First-principles data

| crystal | system | theory | remark | log10 of the desorption rate constant in s⁻¹ (200 °C) | log10 of the desorption rate constant in s⁻¹ (300 °C) | log10 of the desorption rate constant in s⁻¹ (400 °C) |
|---|---|---|---|---|---|---|
| H2O on Si-terminated Mo5Si3(110) | - | detailed balance with unit sticking on optB88-vdW//rev-vdW-DF2 | the same calculation in rev-vdW-DF2 missed its lab check on binding energies | 11.0 | 11.7 | 12.1 |
| Al(dmap)I2 adsorbed on Al-terminated θ-CuAl2(001) | dmap: 1-dimethylamino-2-propoxide | detailed balance with unit sticking on r2SCAN+rVV10//rev-vdW-DF2 | the same calculation in rev-vdW-DF2 missed its lab check on binding energies; some starts fell apart, so it may be short-lived | -4.1 | -0.2 | 2.5 |
| SiH2Cl2 on the (110) surface of tungsten | - | detailed balance with unit sticking on rev-vdW-DF2 | this method missed its lab check on binding energies; some starts fell apart, so it may be short-lived | -11.9 | -6.9 | -3.4 |
| CH3CH(CH3)CH3 on Al-terminated Al3Ta(110) | - | detailed balance with unit sticking on optB88-vdW//rev-vdW-DF2 | the same calculation in rev-vdW-DF2 missed its lab check on binding energies | 11.1 | 11.7 | 12.1 |
| MoOCl2 on the (111) surface of molybdenum | - | detailed balance with unit sticking on RPBE//rev-vdW-DF2 | the same calculation in rev-vdW-DF2 missed its lab check on binding energies | -33.2 | -24.1 | -17.8 |
| SiCl4 on the (111) surface of iridium | - | detailed balance with unit sticking on optB88-vdW//rev-vdW-DF2 | the same calculation in rev-vdW-DF2 missed its lab check on binding energies | 10.0 | 10.9 | 11.5 |
| CoCl2 on the (0001) surface of cobalt | - | detailed balance with unit sticking on r2SCAN+rVV10//rev-vdW-DF2 | the same calculation in rev-vdW-DF2 missed its lab check on binding energies | -15.4 | -9.8 | -5.9 |
| IrF6 adsorbate on the Al/Ir-terminated IrAl(110) facet | - | detailed balance with unit sticking on optB88-vdW//rev-vdW-DF2 | the same calculation in rev-vdW-DF2 missed its lab check on binding energies; the surface itself rearranges; some starts fell apart, so it may be short-lived | -32.6 | -24.0 | -18.0 |
| CH3CHO adsorbate on the Ni/Si-terminated NiSi(111) facet | - | detailed balance with unit sticking on rev-vdW-DF2 | this method missed its lab check on binding energies | -2.6 | 1.0 | 3.5 |
| SiBr3I adsorbed on Si-terminated TaSi2(10-12) | - | detailed balance with unit sticking on optB88-vdW//rev-vdW-DF2 | the same calculation in rev-vdW-DF2 missed its lab check on binding energies | 10.9 | 11.9 | 12.6 |
| RuF3 adsorbed on Ru(0001) | - | detailed balance with unit sticking on r2SCAN+rVV10//rev-vdW-DF2 | the same calculation in rev-vdW-DF2 missed its lab check on binding energies; some starts fell apart, so it may be short-lived | -28.4 | -20.2 | -14.4 |
| SiH2Br2 on the Si-terminated (111) surface of C54-phase TiSi2 | - | detailed balance with unit sticking on rev-vdW-DF2 | this method missed its lab check on binding energies; some starts fell apart, so it may be short-lived | 10.5 | 11.6 | 12.2 |
| CpH adsorbed on Si-terminated IrSi(011) (axes b < a < c) | - | detailed balance with unit sticking on RPBE//rev-vdW-DF2 | the same calculation in rev-vdW-DF2 missed its lab check on binding energies | 12.1 | 13.2 | 14.0 |
| adsorbed NiCl2 on the Ni-terminated (100) surface of δ-Ni2Si (axis convention b < a < c) | - | detailed balance with unit sticking on rev-vdW-DF2 | this method missed its lab check on binding energies | -23.6 | -16.5 | -11.6 |
| adsorbed AlBr on the Al-terminated γ-TiAl(110) surface | - | detailed balance with unit sticking on rev-vdW-DF2 | this method missed its lab check on binding energies | -8.6 | -4.3 | -1.4 |
| BH2F adsorbed on Rh(111) | - | detailed balance with unit sticking on rev-vdW-DF2 | this method missed its lab check on binding energies; some starts fell apart, so it may be short-lived | 12.9 | 12.8 | 12.8 |